Simulation summary

1. gas-phase protolysis Cu(iPr-amd) + H2O2 → Cu(OOH) + HiPr-amd, HiPr-amd: N,N'-diisopropylacetamidine, iPr-amd: N,N'-diisopropylacetamidinate: ωB97X-D3(BJ) Cu-O distance (new bond in the first product) 1.82 Å, Cu-O Mayer bond order (new bond in the first product) 0.86, Hirshfeld charge on the Cu in the first product 0.43 e, H-N distance (new bond in the second product) 1.01 Å, H-N Mayer bond order (new bond in the second product) 0.98